DFT (PBEsol) run on La diffusion along the Σ5(210)[001] STGB in fcc Rh (remark: the same calculation in r2SCAN missed its lab check) finished: energy of the substitutional La above the most stable state of La there = 1.19 eV, energy of the pair of substitutional La and a vacancy on Rh sites above the most stable state of La there = 0.00 eV, energy of the La interstitial or interstitialcy above the most stable state of La there = 2.27 eV